Simulation summary

Crystal, Space group, Method, G [GPa], Young's modulus (Y) [GPa]
kagome-staircase Ni3V2O8, -, r2SCAN+U, 71, 182
Bi2SbTe3, P-3m1, r2SCAN+D4, 19, 46
In3 S6 Sc1, I41/amd, r2SCAN+rVV10, 23, 61
H1 O3 P1 Tl1, P21/c, r2SCAN+rVV10, 12, 30
Ge2 Li1 N3, Cmc21, r2SCAN, 95, 230
As4 Mn3 O16 Zn3, P21/c, r2SCAN+U, 28, 73
Al1 Fe3 Hf2, R-3m, r2SCAN, 92, 225
Au2 Cu1 La2, Immm, r2SCAN, 15, 43
ErRh2Si2, I4/mmm, r2SCAN, 96, 243
Al2 C1 Ta3, P4132, r2SCAN, 134, 334
YPb2, I41/amd, r2SCAN, 21, 55
ReAlGe, I4mm, r2SCAN+rVV10, 168, 398
YRh4Ge2, Pnma, r2SCAN, 65, 174
B1 Sb1 Zr2, P63/mmc, r2SCAN, 65, 165
Bi1 Cs1 Hg3, Cmcm, r2SCAN+rVV10, 10, 26
F2 O1 V1, Cc, r2SCAN+U, 39, 79
Cd1 Mg4 Se5, P3m1, r2SCAN+rVV10, 16, 44
Co4 Cu1 In1 S8, F-43m, r2SCAN, 55, 143
Ba3Zn2P4, C2/m, r2SCAN, 31, 77
Hf1 Pb4 Pd15, P4/mmm, r2SCAN, 57, 152
Sr2Au, Pnnm, r2SCAN, 11, 28
La2MgTiO6, P21/c, r2SCAN, 91, 229
Mo1 O5 P1, P4/n, r2SCAN+U+rVV10, 56, 131
O15 Pb5 Ti3 Zr2, Cmm2, r2SCAN, 49, 127